Calculated properties

[r2SCAN+rVV10] (10-10) surface of GaN, capped with one NH2 per top-layer Ga and one H per top-layer N, after uptake of 6.1 HCl per nm², surface unit cell of 0.99 nm²: E_v of the slab's upper half relative to E_vac = -5.76 eV, lowest unoccupied state in the upper half of the slab, referenced to the vacuum level = -3.57 eV
[r2SCAN+rVV10] initially bare α-quartz SiO2(0001), closed by siloxane bridges, after replacing 0.7 O per nm² by S, surface unit cell of 1.44 nm²: E_v of the slab's upper half relative to E_vac = -7.52 eV, lowest unoccupied state in the upper half of the slab, referenced to the vacuum level = -1.50 eV
[HSE06//r2SCAN+rVV10] initially bare (110) surface of rutile GeO2 after exchanging 0.9 oxygen atoms per square nanometer for 2 chlorine atoms apiece, surface unit cell of 1.07 nm² (remark: sensitive to the slab's thickness): E_v of the slab's upper half relative to E_vac = -8.73 eV, lowest unoccupied state in the upper half of the slab, referenced to the vacuum level = -5.60 eV
[HSE06//r2SCAN+rVV10] hydroxylated α-Al2O3(0001) with 15.3 bridging OH/nm², after substitution of 10.2 OH/nm² by Br, surface unit cell of 1.37 nm² (remark: a rebuilt layer, which a real surface needn't reach): E_v of the slab's upper half relative to E_vac = -7.80 eV, lowest unoccupied state in the upper half of the slab, referenced to the vacuum level = -2.41 eV
[HSE06//r2SCAN+rVV10] 4H-SiC(000-1) with each top C singly capped by H, 9.2 H per nm² of which are replaced by Cl, surface unit cell of 0.98 nm² (remark: a rebuilt layer, which a real surface needn't reach; on the hexagonally stacked one of this polytype's two terraces; r2SCAN+rVV10 missed its lab check on level shifts): E_v of the slab's upper half relative to E_vac = -6.06 eV, lowest unoccupied state in the upper half of the slab, referenced to the vacuum level = -3.74 eV
[HSE06//r2SCAN+rVV10] AlN(10-10) + 6.5 F/nm² (adsorbed on the bare surface), surface unit cell of 0.93 nm² (remark: a rebuilt layer, which a real surface needn't reach): E_v of the slab's upper half relative to E_vac = -7.86 eV, lowest unoccupied state in the upper half of the slab, referenced to the vacuum level = -3.96 eV
[r2SCAN+rVV10] hydroxylated monoclinic ZrO2(001), with 7.5 bridging OH per nm², after replacing 0.9 OH per nm² by F, 1.07 nm² cell: E_v of the slab's upper half relative to E_vac = -7.23 eV, lowest unoccupied state in the upper half of the slab, referenced to the vacuum level = -2.83 eV
[r2SCAN+rVV10] GaAs(110) + 26.6 O/nm² (adsorbed on the bare surface), surface unit cell of 1.35 nm² (remark: a rebuilt layer, which a real surface needn't reach; this method missed its lab check on level shifts): E_v of the slab's upper half relative to E_vac = -5.43 eV, lowest unoccupied state in the upper half of the slab, referenced to the vacuum level = -3.65 eV
[HSE06//r2SCAN+rVV10] initially bare m-WO3(001) after adsorption of 1.8 HBr/nm², surface unit cell of 1.08 nm²: E_v of the slab's upper half relative to E_vac = -7.66 eV, lowest unoccupied state in the upper half of the slab, referenced to the vacuum level = -6.19 eV
[HSE06//r2SCAN+rVV10] TiO2-terminated (001) face of tetragonal SrTiO3, bare to begin with, after each of 9.9 O per nm² is replaced by 2 F, surface unit cell of 1.21 nm² (remark: a rebuilt layer, which a real surface needn't reach; the slab may be too thin): E_v of the slab's upper half relative to E_vac = -8.29 eV, lowest unoccupied state in the upper half of the slab, referenced to the vacuum level = -4.26 eV
[HSE06//r2SCAN+rVV10] β-Si3N4(0001) with 6.0 OH and 6.0 NH per nm², after replacing 6.0 OH per nm² by Br, surface unit cell of 1.50 nm² (remark: the starting surface has a lower form): E_v of the slab's upper half relative to E_vac = -7.03 eV, lowest unoccupied state in the upper half of the slab, referenced to the vacuum level = -1.26 eV
[HSE06//r2SCAN+rVV10] initially bare Si(111), with adatoms and rest atoms (2×2), after adsorbing 11.7 Br per nm², 1.53 nm² cell (remark: a rebuilt layer, which a real surface needn't reach; r2SCAN+rVV10 missed its lab check on level shifts; this coverage is unstable against its neighbours, or a lower structure was missed): E_v of the slab's upper half relative to E_vac = -6.13 eV, lowest unoccupied state in the upper half of the slab, referenced to the vacuum level = -4.58 eV
[r2SCAN+rVV10] asymmetric-dimer Si0.5Ge0.5(100)-p(2×2) dosed from the pristine state to 13.1 adsorbed H per nm², surface unit cell of 1.23 nm² (remark: a rebuilt layer, which a real surface needn't reach; one random arrangement of the alloy; this method missed its lab check on level shifts): E_v of the slab's upper half relative to E_vac = -5.07 eV, lowest unoccupied state in the upper half of the slab, referenced to the vacuum level = -3.47 eV
[r2SCAN+rVV10] initially clean Ge(100)-p(2×2) with buckled dimers after adsorption of 1.6 I atoms per nm², surface unit cell of 1.28 nm² (remark: this method missed its lab check on level shifts): E_v of the slab's upper half relative to E_vac = -5.37 eV, lowest unoccupied state in the upper half of the slab, referenced to the vacuum level = -4.87 eV
[HSE06//r2SCAN+rVV10] initially bare Cu2O(111), after adsorbing 14.5 HCl per nm², 1.24 nm² cell (remark: a rebuilt layer, which a real surface needn't reach): E_v of the slab's upper half relative to E_vac = -6.51 eV, lowest unoccupied state in the upper half of the slab, referenced to the vacuum level = -4.11 eV